Task: estimate the r²SCAN+D3(BJ) result for HfZrTiS2Se4 [P-1].
Answer: average bond length from Zr to its 6 closest atoms 2.616 angstrom

Task: estimate the r2SCAN meta-GGA result for ordered Hf0.5Zr0.5InN2 [Imma, #74].
Answer: average bond length from Zr to its 6 closest atoms 2.320 angstrom

Q: What does rVV10 give for ordered Hf0.75Zr0.25Cl2 [Cm, #8]?
A: The average bond length from Zr to its 6 closest atoms is 2.635 angstrom and the average bond length from Hf to its 6 closest atoms is 2.614 angstrom.

Task: estimate the r2SCAN meta-GGA result for ordered Hf1.5Zr0.5MoSi2 [Amm2, #38].
Answer: average bond length from Zr to its 6 closest atoms 2.740 angstrom

Task: estimate the r2SCAN meta-GGA result for Ba3Hf2ZrP6 [C2/m, #12].
Answer: average bond length from Zr to its 6 closest atoms 2.708 angstrom and average bond length from Hf to its 6 closest atoms 2.687 angstrom

Task: estimate the r2SCAN meta-GGA result for ordered ScZr0.5Ti1.5NbC4 [C2/m, #12].
Answer: average bond length from Zr to its 6 closest atoms 2.248 angstrom and average bond length from Ti to its 6 closest atoms 2.229 angstrom

Q: What does r²SCAN+D3(BJ) give for ZrCl4 [P2/c, #13]?
A: The average bond length from Zr to its 6 closest atoms is 2.498 angstrom.

Q: What does r²SCAN+D3(BJ) give for ordered Hf0.25Zr0.75S2 [Cm, #8]?
A: The average bond length from Zr to its 6 closest atoms is 2.561 angstrom and the average bond length from Hf to its 6 closest atoms is 2.539 angstrom.

Q: What does HSE06+D3 give for Zr3Pt2Se10 [C2/m, #12]?
A: The average bond length from Zr to its 6 closest atoms is 2.675 angstrom.

Task: estimate the r2SCAN meta-GGA result for ordered Hf1.5Zr0.5MoGe2 [Amm2, #38].
Answer: average bond length from Zr to its 6 closest atoms 2.774 angstrom

Task: estimate the r2SCAN meta-GGA result for ordered Zr1.5Ti0.5WSi2 [Amm2, #38].
Answer: average bond length from Zr to its 6 closest atoms 2.735 angstrom

Task: estimate the r2SCAN meta-GGA result for ZrNb2Co4Ge4 [Immm].
Answer: average bond length from Zr to its 6 closest atoms 2.728 angstrom

Q: What does r2SCAN meta-GGA give for ZrTiTe3 [P2_1/m, #11]?
A: The average bond length from Zr to its 6 closest atoms is 2.937 angstrom.

Q: What does HSE06+D3 give for HfZrTiS3Se3 [Cm]?
A: The average bond length from Zr to its 6 closest atoms is 2.607 angstrom and the average bond length from Ti to its 6 closest atoms is 2.501 angstrom.

Task: estimate the rVV10 result for ordered Hf0.25Zr0.75Cl2 [Cm, #8].
Answer: average bond length from Zr to its 6 closest atoms 2.633 angstrom and average bond length from Hf to its 6 closest atoms 2.609 angstrom

Task: estimate the r2SCAN meta-GGA result for PbZr3O7 [P21/m].
Answer: average bond length from Zr to its 6 closest atoms 2.117 angstrom

Q: What does r²SCAN+D3(BJ) give for HfZrCl4Br4 [P2]?
A: The average bond length from Zr to its 6 closest atoms is 2.549 angstrom.

Task: estimate the r2SCAN meta-GGA result for ordered ScZr1.5Ti0.5NbC4 [C2/m, #12].
Answer: average bond length from Zr to its 6 closest atoms 2.305 angstrom and average bond length from Ti to its 6 closest atoms 2.245 angstrom

Q: What does r²SCAN+rVV10 give for ZrNbSe3Te [Pm, #6]?
A: The average bond length from Zr to its 6 closest atoms is 2.727 angstrom.

Task: estimate the r²SCAN+D3(BJ) result for Hf3ZrTaS6Se4 [Cm, #8].
Answer: average bond length from Zr to its 6 closest atoms 2.619 angstrom and average bond length from Ta to its 6 closest atoms 2.543 angstrom

Q: What does r²SCAN+D3(BJ) give for Zr2TaTe6 [C2/m, #12]?
A: The average bond length from Zr to its 6 closest atoms is 2.889 angstrom.

Q: What does r2SCAN meta-GGA give for ordered Mn2Zr0.5Ti0.5Se4 [P-1, #2]?
A: The average bond length from Zr to its 6 closest atoms is 2.689 angstrom.